Computed values

Formula  Space group  Case  Functional  Result
intermetallic SrGdBi3  #52  -  PBE+U  net magnetic moment 0.00 μB per atom
CdTiCl6  -  sheet, +0.8% biaxial strain in its plane  PBEsol  ionization potential 7.78 eV
HfTi4C2N3  #160  biaxially strained by -1% in the (0001) plane  r²SCAN  density of states within about 0.2 eV of the Fermi level 0.274 states/eV per atom; energy relative to the unstrained cell 4.126 meV/atom; mean in-plane stress, positive in tension -6.228 GPa
Mg3ZnS4 (magnesium zinc sulfide)  #221  -  PBE  density 3.156 g/cm³; mean distance to the nearest neighbour 2.598 Å; lattice constant a 5.195 Å; mean distance from the Zn site to its 6 nearest neighbours 2.598 Å
Ga2B2N3As  Pmm2  -  rev-vdW-DF2  volume 14.1 Å³ per atom
Sb2SeTe2  -  sheet  MS2  electron affinity 4.28 eV
intermetallic NiAl  #166  biaxially strained by +1.6% in the (0001) plane  PBE  density of states within about 0.2 eV of the Fermi level 0.403 states/eV per atom; mean Fermi velocity 6.398 10⁵ m/s; energy relative to the unstrained cell 5.224 meV/atom; mean in-plane stress, positive in tension 4.045 GPa
intermetallic FeIr6Pt  #123  -  MACE-MPA-0 (machine-learned potential)  volume 14.3 Å³ per atom